Within DFT-r2SCAN, Ta$_4$Nb$_2$V (space group Cmmm, orthorhombic) is found to have a mean Nb–neighbor distance (4 nearest neighbors) of 2.564 Å.